DFT results

Mg2Hg2Se3Te in R3m, rhombohedral by DFT-PBEsol (remark: without LO-TO splitting) -> top zone-centre optical mode 302 1/cm
Fe4Al3 in I4/mmm, tetragonal by DFT-PBEsol (remark: without LO-TO splitting) -> top zone-centre optical mode 378 1/cm
SrCaGe2Se4 in P2/m, monoclinic by DFT (r2SCAN) (remark: without LO-TO splitting) -> top zone-centre optical mode 206 1/cm
Ti4Fe in I4/m, tetragonal, (001)-plane biaxial strain: +1.6%, cell clamped out of plane by DFT (r2SCAN) (remark: without LO-TO splitting) -> top zone-centre optical mode 270 1/cm
Cs2SeI4 in I4/mmm, tetragonal, (001) in-plane biaxial strain of +2.4% by CHGNet 0.3.0+D3(BJ) (machine-learned potential) (remark: without LO-TO splitting) -> top zone-centre optical mode 121 1/cm
MgSnO3 in P21/m, monoclinic by MACE-MPA-0+D3(BJ) (machine-learned potential) (remark: without LO-TO splitting) -> top zone-centre optical mode 709 1/cm
Cs2KZrOBr5 in I4mm, tetragonal by SevenNet-l3i5 (machine-learned potential) (remark: without LO-TO splitting) -> top zone-centre optical mode 838 1/cm
Zr2C in P-3m1, on the lattice of Nb2C by DFT-PBEsol (remark: without LO-TO splitting) -> top zone-centre optical mode 640 1/cm
Cu2Ga2Se3Te in C2 by SevenNet-l3i5 (machine-learned potential) (remark: without LO-TO splitting) -> top zone-centre optical mode 225 1/cm
BaIr2Cu in R3m, rhombohedral by DFT (r2SCAN) (remark: without LO-TO splitting) -> top zone-centre optical mode 222 1/cm
Hf4W in I4/m, tetragonal by DFT-PBEsol (remark: without LO-TO splitting) -> top zone-centre optical mode 157 1/cm
L12 CrNi3 in Pm-3m, cubic, +2% uniaxial deformation along [001], cell otherwise fixed by SevenNet-l3i5 (machine-learned potential) (remark: without LO-TO splitting) -> top zone-centre optical mode 276 1/cm
HgCd4Se2Te3 in R3m, rhombohedral, lattice parameters set to HgZn4Se2Te3 values by DFT (r2SCAN) (remark: without LO-TO splitting) -> top zone-centre optical mode 224 1/cm
Sr2AgAuCu2Si4 in C222, orthorhombic by DFT (r2SCAN) (remark: without LO-TO splitting) -> top zone-centre optical mode 370 1/cm
YSeI in Pmmn, orthorhombic, (001)-plane biaxial strain: -3%, cell clamped out of plane by HSE06+D3 (remark: without LO-TO splitting) -> top zone-centre optical mode 240 1/cm
RuAsTe in P21/c, monoclinic, [100]–[010] shear strain: +1.8% by MACE-MPA-0 (machine-learned potential) (remark: without LO-TO splitting) -> top zone-centre optical mode 276 1/cm
Pb5Se4Te in C2/m, monoclinic, +1.5% uniaxial deformation along [001], cell otherwise fixed by GFN1-xTB (tight binding) (remark: without LO-TO splitting) -> top zone-centre optical mode 176 1/cm
YPdCdGe2 in I-4m2 by hybrid DFT (HSE06) (remark: without LO-TO splitting) -> top zone-centre optical mode 288 1/cm
TiGe2 in I4/mmm by DFT (LDA) (remark: without LO-TO splitting) -> top zone-centre optical mode 205 1/cm
NbNiSi in P4/nmm, tetragonal by MACE-MPA-0 (machine-learned potential) (remark: without LO-TO splitting) -> top zone-centre optical mode 382 1/cm
V4GaGe in P4/mmm, tetragonal, (001)-plane biaxial strain: +2%, cell clamped out of plane by SevenNet-l3i5 (machine-learned potential) (remark: without LO-TO splitting) -> top zone-centre optical mode 295 1/cm
VTi2SiC4 in P3m1, trigonal, -1.5% uniaxial deformation along [11-20], cell otherwise fixed by PET-OMat-S (machine-learned potential) (remark: without LO-TO splitting) -> top zone-centre optical mode 764 1/cm
Ag2HgGeS2Te2 in Fmm2, orthorhombic by DFT (r2SCAN) (remark: without LO-TO splitting) -> top zone-centre optical mode 340 1/cm
Rb6Au2IBr3 in C2, monoclinic by DFT (r2SCAN) (remark: without LO-TO splitting) -> top zone-centre optical mode 98 1/cm